A surface Mo atom (bonded to 10 Mo, and to 2 C of the adsorbate; level with the adsorbate-free surface's top heavy atom; one of 2 alike) beside intact adsorbed HfCp(NMe2)3 on clean Mo(110) surface (at a coverage of 0.89/nm²) was studied in RPBE ΔSCF on r2SCAN+rVV10 geometries (remark: its lab check passed, but had no case like this; partly dissociated, with a bond stretched by over 18%), where its Mo 3d5/2 core-level binding energy (CLBE, Fermi-level reference, aligned to one measured peak) equals 227.60 eV and its Mo 3d5/2 chemical shift referenced to the substrate's own Mo 3d5/2 line equals -0.29 eV.